{"compound": "BaMnIrAs2", "space_group": "I-4m2", "system": "(100) surface, 3.9 Å film", "method": "DFT (PBEsol)", "remark": "not the ground state; doubtful", "electron work function [eV]": 4.19}
{"compound": "MgS₅Se₃Zn₇", "space_group": "P3m1", "system": "neutral Se vacancy (V_Se) (site 2 of 3), 48 atoms/cell", "method": "DSH", "calculated widest band gap in the vicinity of the Fermi level [eV]": 2.889, "calculated energy gap between occupied and unoccupied states [eV]": 2.889}